Computed values

[r²SCAN+rVV10//rev-vdW-DF2] Ti(N(CH3)2)2Cl2 adsorbed on Al-terminated Al3Ti(110) precovered with 2.9 CH3CH(CH2)CH3 per nm², in-plane cell area 1.4 nm² (remark: the same calculation in rev-vdW-DF2 missed its lab check on clean surfaces; the layer rearranges into a higher form than its reference, and a lower one may exist; the search may have missed a lower arrangement of the layer): adsorbate binding energy (negative = attractive) = -1.34 eV, adsorption energy penalty vs. the clean surface (positive = weaker binding) = 0.96 eV
[r²SCAN+rVV10//rev-vdW-DF2] Al(C2H5)3 adsorbed on the Cp-precovered, Al/Sc-terminated Al3Sc(111) surface (2.5 Cp/nm²), in-plane cell area 2.03 nm² (remark: the same calculation in rev-vdW-DF2 missed its lab check on clean surfaces; the surface itself rearranges): adsorbate binding energy (negative = attractive) = -1.12 eV
[r²SCAN+rVV10//rev-vdW-DF2] Cl atom on the mixed Al/Co-terminated CoAl(110) surface bearing 5.5 C2H5/nm², in-plane cell area 0.91 nm² (remark: the same calculation in rev-vdW-DF2 missed its lab check on clean surfaces; the layer rearranges into a higher form than its reference, and a lower one may exist; the search may have missed a lower arrangement of the layer; the slab's lower magnetic state isn't used): adsorbate binding energy (negative = attractive) = -3.38 eV, adsorption energy penalty vs. the clean surface (positive = weaker binding) = 0.61 eV
[RPBE//rev-vdW-DF2] additional I atom adsorbed on the Si-terminated (112) surface of tetragonal WSi2 carrying 6.4 preadsorbed I per nm², in-plane cell area 1.24 nm² (remark: the same calculation in rev-vdW-DF2 missed its lab check on clean surfaces; the surface itself rearranges): adsorbate binding energy (negative = attractive) = -1.10 eV, adsorption energy penalty vs. the clean surface (positive = weaker binding) = 1.25 eV
[HSE06-D3//r²SCAN+rVV10] InMe3 adsorbed on fluorinated α-Al2O3(0001), with 5.1 terminal F and 5.1 bridging F per nm², coverage 0.73 per nm², intact (remark: not checked against measurements; partly dissociated, with a bond stretched by over 18%; at best metastable, as a reacted form is lower in r2SCAN+rVV10; a bond of the surface opens): electronic adsorption energy ΔE_ads, exothermic negative = -1.42 eV
[rev-vdW-DF2//r²SCAN+rVV10] adsorbed C2H4 on clean GaAs(110), coverage 0.74 × 10¹⁴ cm⁻², molecular state (remark: the same calculation in r2SCAN+rVV10 missed its lab check): electronic adsorption energy ΔE_ads, exothermic negative = -0.38 eV
[r²SCAN+rVV10//rev-vdW-DF2] CH2CCHNCH2 adsorbate on Al/Cu-terminated θ-phase CuAl2(101) (remark: the same calculation in rev-vdW-DF2 missed its lab check): adsorbate binding energy (negative = attractive) = -2.97 eV, E_form (ref. CH4(g), NH3(g), H2(g)) = 5.44 eV
[optB88-vdW//rev-vdW-DF2] cyclo[C(CH2)CHCHCHCH] on O-precovered Ir(211) (3.7 O per nm²), in-plane cell area 1.09 nm² (remark: the same calculation in rev-vdW-DF2 missed its lab check on clean surfaces): adsorbate binding energy (negative = attractive) = -3.07 eV, adsorption energy penalty vs. the clean surface (positive = weaker binding) = 0.78 eV
[rev-vdW-DF2] NO adsorbed on Mo(110) with an Cl precoverage of 8.9 nm⁻², in-plane cell area 1.12 nm² (remark: this method missed its lab check on clean surfaces): adsorbate binding energy (negative = attractive) = -2.30 eV, adsorption energy penalty vs. the clean surface (positive = weaker binding) = 1.53 eV
[rev-vdW-DF2//r²SCAN+rVV10] adsorbed MoF6 on clean InP(110), coverage 0.68 × 10¹⁴ cm⁻², molecular state (remark: the same calculation in r2SCAN+rVV10 missed its lab check): electronic adsorption energy ΔE_ads, exothermic negative = -0.81 eV
[r²SCAN+rVV10] aniline adsorbed on Si(111), with one F on each top Si atom, coverage 0.87 × 10¹⁴ cm⁻², molecular state (remark: not checked against measurements; the gap nearly closes, so it's sensitive to the cell and method; an idealized termination): electronic adsorption energy ΔE_ads, exothermic negative = -0.39 eV
[r²SCAN+rVV10//rev-vdW-DF2] SiH3CH3 on CH3-covered, Si-terminated NbSi2(10-12) (CH3 coverage 7.8 nm⁻²), in-plane cell area 1.53 nm² (remark: the same calculation in rev-vdW-DF2 missed its lab check on clean surfaces; the surface itself rearranges; may include a further rebuilding of the surface): adsorbate binding energy (negative = attractive) = -0.23 eV